transition-state theory on rev-vdW-DF2//r2SCAN+rVV10 gives the reaction BCl3(g) → BCl2* + Cl* (dissociative adsorption; BCl2 goes to the Si rest atom and Cl to the Si adatom) at an adatom and the nearest rest atom (bare Si and bare Si) on clean Si(111)-2×2 with adatoms (calculated in a cell of 1.54 square nanometers) (remark: r2SCAN+rVV10 missed its lab check on barriers) a log10 of the rate constant (s⁻¹) for reaction from the adsorbed state at 400 °C of 11.0, a log10 of the rate constant (s⁻¹) for reaction from the adsorbed state at 600 °C of 11.4, a log10 of the rate constant (s⁻¹) for reaction from the adsorbed state at 800 °C of 11.6 and a log10 of the rate constant (s⁻¹) for reaction from the adsorbed state at 1000 °C of 11.8.
transition-state theory on HSE06-D3(BJ)//r2SCAN+rVV10 with a CCSD(T) cluster correction gives the etch step (*O)3ZrF + HCl(g) → (*O)2ZrClF···*OH (HCl adding across the Zr-O back bond; Zr in place of the reacting Si atom) on hydroxylated (101) face of α-cristobalite (SiO2) bearing 4.9 Q³ silanols per nm² (computational cell spanning 1.63 nm² in the surface plane) (remark: r2SCAN+rVV10 missed its lab check on barriers; a lower adsorbed state, with the proton already passed, may exist) a log10 of the rate constant in s⁻¹ for reaction from the adsorbed state at 25 °C of 6.6, a log10 of the rate constant in s⁻¹ for reaction from the adsorbed state at 250 °C of 8.9 and a log10 of the rate constant in s⁻¹ for reaction from the adsorbed state at 600 °C of 10.2.